Simulation summary

crystal  symmetry  case  theory  E_surf [J/m2]
Nb2 Ti1(10-10) surface  P-3m1, #164  -  r2SCAN+rVV10  2.6
Co3 Fe3 Rh2(111) surface  P4/mmm, #123  -  r2SCAN  2.5
cubic NiP2(201) surface  -  nonmagnetic calculation  r2SCAN  1.5
Cs4HgCdSn2  P-1  (101) surface  r2SCAN+rVV10  0.2